Calculated properties

Compound & Space group & Functional & Result \\
\hline
Ba2CrCu2F12 & P-1 & r2SCAN+U & NN Cu–F separation 1.85 angstrom; NN Cr–F separation 1.88 angstrom; NN Ba–F separation 2.69 angstrom \\
Sc2ZrTiO & P4/mmm & r²SCAN & ω_p 2.08 eV; √⟨v_F²⟩ 1.90 ×10⁵ m/s; electrical resistivity times electron MFP 25.4 ×10⁻¹⁶ Ω m²; min. plasma freq. 1.84 eV; ω_p,max 2.49 eV; product of bulk resistivity and mean free path (ρ_0λ) along the optimal axis 20.5 ×10⁻¹⁶ Ω m² \\
F6FePa & Immm & r2SCAN+U & principal EFG component V_zz at the Fe site 20.8 ×10²¹ V/m²; quadrupole asymmetry parameter for iron 0.06 \\
MgMoO6Ti & P42nm & r²SCAN & cell volume per atom 10.7 Å³/atom \\
CuS2Y & P-421m & r²SCAN & ΔE_f -1.56 eV atom⁻¹ \\
NaIn2UBr6 & R3 & HSE & calculated E_g^dir 2.89 eV \\
Br4InSnTl & Cmcm & r2SCAN+rVV10 & calculated VBM–CBM gap 1.12 eV \\
Mg2MnN2 & C2/m & r²SCAN & elastic modulus c46 6.1 GPa \\